First-principles data

indium gallium aluminum phosphide InGaAlP3 [P3m1, trigonal], Hg(In) center, 1 in every 4 substituted by DFT-PBEsol (remark: doubtful: the moment doesn't fit the electron count, so bands are partly filled on this k-mesh) → total spin magnetic moment of the cell 0.548 μ_B, largest single-site spin moment (m_max) 0.063 μ_B
intermetallic AuZn [P6_3/mmc, hexagonal] by BLYP (remark: doubtful: the k-mesh, or the interpolation on it, may be too coarse) → electronic density of states near the Fermi level (within about 0.4 eV) 0.280 states/eV per atom